Simulation summary

HSE06 on r²SCAN geometries run on am-Ga2O3, Ga atom (bonded to 5 O at 1.88 to 2.17 Å), defect-free, quenched sample 3 (remark: such values missed their lab check; a learned potential made the glass) finished: quadrupole coupling C_Q of ⁷¹Ga = 14.1 MHz
r²SCAN run on low-density amorphous InGaZnO4 (4.75 g/cm³), Ga atom (bonded to 4 O at 1.81 to 1.87 Å), defect-free, quenched sample 2 (remark: such values missed their lab check; a learned potential made the glass) finished: quadrupole coupling C_Q of ⁷¹Ga = 15.4 MHz, field-gradient asymmetry η = 0.37
r²SCAN run on amorphous In-Ga-Zn oxide (In:Ga:Zn = 1:1:2), Ga atom (bonded to 4 O; 3.05 Å from the defect) at an O vacancy (charge +2; the missing O was bonded to 1 In and 2 Ga; nearest metals In at 2.2 Å, Ga at 3.0 Å, Ga at 3.0 Å, Zn at 3.1 Å and Ga at 3.4 Å) (remark: such values missed their lab check; a learned potential made the glass; the sign means little, as η is near 1) finished: quadrupole coupling C_Q of ⁷¹Ga = -20.4 MHz, field-gradient asymmetry η = 0.95
HSE06 on r²SCAN geometries run on amorphous multicomponent oxide with In, Ga and Zn cations in a mole ratio of 1:3:2, Ga atom (bonded to 5 O; 3.84 Å from the defect) at an O vacancy holding one H (charge +1; as H on metal; the missing O was bonded to 2 In, 1 Ga and 1 Zn; nearest metals In at 2.1 Å, In at 2.2 Å, Ga at 2.2 Å, Zn at 2.6 Å and Zn at 3.6 Å) (remark: such values missed their lab check; a learned potential made the glass) finished: quadrupole coupling C_Q of ⁷¹Ga = -12.2 MHz